With HSE06 hybrid DFT, we obtain for Sn6TeSe3S4 (space group P1) a calculated electronic band gap of 0.0 eV.

With DFT (PBEsol), we obtain for Mg2YCu2Ge2 (space group R-3m) an elastic constant C33 of 110.0 GPa, an elastic constant C44 of 55.64 GPa, a Poisson's ratio (Hill) of 0.209, a longitudinal acoustic velocity (polycrystalline average) of 5.271 km/s, a vt (polycrystal) of 3.196 km/s and an elastic Debye temperature θD of 404.8 K.